Crystal  Symmetry  Case  Functional  Result
Sc2W2BC2  P1  +1.6% biaxial strain in the (001) plane  HSE06  near-Fermi-level density of states (DOS, window half-width ≈ 0.4 eV) 0.326 states/eV per atom; strain energy E_s 8.626 meV/atom; mean in-plane normal stress in the tension-positive convention 6.355 GPa
C12H16HgN2S8  #12  -  LDA  m_e* 1.47 m₀
AlGa2As3  #36  uniaxially strained by -1% along [100]  r2SCAN  cell volume per atom 22.7 Å^3/atom
WNb6TaC4  #156  (0001) plane strained biaxially by +1%, remaining dimensions unchanged  HSE06  near-Fermi-level density of states (DOS, window half-width ≈ 0.4 eV) 0.291 states/eV per atom; strain energy E_s 5.358 meV/atom; mean in-plane normal stress in the tension-positive convention 6.122 GPa